DFT results

DFT-PBE predicts that ordered In0.5Al0.5 (space group No. 166) (at 4 GPa) has a near-Fermi-level density of states (DOS, window half-width ≈ 0.2 eV) of 0.419 states/eV per atom and a ⟨vF⟩ of 13.94 10⁵ m/s.